Simulation summary

Crystal; System; Method; Remark; Result
surface reaction SiH(CH3)2_ads → Si(CH3)2_ads + H_ads on single-crystal W(110); -; optB88-vdW//rev-vdW-DF2; the same calculation in rev-vdW-DF2 missed its lab check; reaction barrier measured from the adsorbed reactant 0.18 eV
reaction Ti(CH3CH(CH3)O)3(NH2)* → Ti(CH3CH(CH3)O)2(NH2)* + CH3CH(CH3)O* on N/Ti-terminated TiN(100); -; RPBE//rev-vdW-DF2; -; reaction barrier measured from the adsorbed reactant 1.61 eV
*CCCC(CF2)O → *CCCC(CF)O + *F on theta-CuAl2(001) (Al-terminated); -; rev-vdW-DF2; this method missed its lab check; reaction barrier measured from the adsorbed reactant 0.41 eV
COOH* dissociation to CO2* + H* on Si-terminated PtSi(011) (cell axes ordered b < a < c); -; RPBE//rev-vdW-DF2; -; reaction barrier measured from the adsorbed reactant 1.04 eV
the reaction H2* → 2 H* on Ru(0001) precovered with 9.8 CO per nm²; 1.02 nm² cell; optB88-vdW//rev-vdW-DF2; the same calculation in rev-vdW-DF2 missed its lab check on clean surfaces' barriers; "reaction barrier measured from the adsorbed reactant 0.12 eV; Ea,rev (from separately adsorbed products) 0.72 eV; transition-state energy referenced to the vapor-phase reactant -0.20 eV; transition-state energy relative to that on the clean surface, both referenced to the gas phase 0.19 eV"
H transfer from adsorbed HCO to the Ni/Si-terminated NiSi(010) surface (unit cell with b < a < c) to give CO* and H*; -; r2SCAN+rVV10//rev-vdW-DF2; the same calculation in rev-vdW-DF2 missed its lab check; reaction barrier measured from the adsorbed reactant 1.23 eV
reaction Mo((CH3)3CN)2(N(CH3)2)2* → Mo(CH3C(CH2)(CH3)N)((CH3)3CN)(N(CH3)2)2* + H* on Mo(110) precovered with 9.1 NH per nm²; 1.75 nm² surface supercell; RPBE//rev-vdW-DF2; "it may split as it lands; the layer rearranges into a higher form than its reference, and a lower one may exist; getting through the layer probably has a higher barrier; the reactant is unbound in this method, so this means little"; reaction barrier measured from the adsorbed reactant 3.36 eV
the reaction Ti(Cp)* → Ti(cyclo[CCHCHCHCH])* + H* on Si-terminated C49-TiSi2(021) (axes a < c < b); -; optB88-vdW//rev-vdW-DF2; the same calculation in rev-vdW-DF2 missed its lab check; reaction barrier measured from the adsorbed reactant 2.15 eV
elementary step CH3NH* + * → CH3N* + H* on RuAl(100) with Al termination; -; rev-vdW-DF2; this method missed its lab check; reaction barrier measured from the adsorbed reactant 1.40 eV
decomposition of the OH adsorbate to H and O adatoms on silicon-terminated NbSi2(10-12); -; optB88-vdW//rev-vdW-DF2; the same calculation in rev-vdW-DF2 missed its lab check; reaction barrier measured from the adsorbed reactant 0.90 eV
decomposition of surface-bound SiH3SiH2 to surface-bound SiH3 and SiH2 on silicon-terminated Mo5Si3(110); -; r2SCAN+rVV10//rev-vdW-DF2; the same calculation in rev-vdW-DF2 missed its lab check; reaction barrier measured from the adsorbed reactant 0.34 eV
surface reaction CH2CH_ads → CH2C_ads + H_ads on single-crystal Pt(111); -; r2SCAN+rVV10//rev-vdW-DF2; the same calculation in rev-vdW-DF2 missed its lab check; reaction barrier measured from the adsorbed reactant 0.36 eV